Simulation summary

With DFT-PBEsol, we obtain for the band of the umbrella of CH3 bonded to Al (one mode per cell) at the reacting site after the step O-SiMe3* + AlMe2(OiPr) → O-AlMe(OiPr)* + SiMe4 (earlier: SiMe3(NMe2) binds at O-H and loses NMe2 as HNMe2) on Q³ α-cristobalite SiO2(101) surface (4.9 SiOH nm⁻²) (computational cell 1.6 nm² in area) (remark: such values missed their lab check in r2SCAN+rVV10; the product may have lower forms) a band position (harmonic approximation) of 1171 cm⁻¹.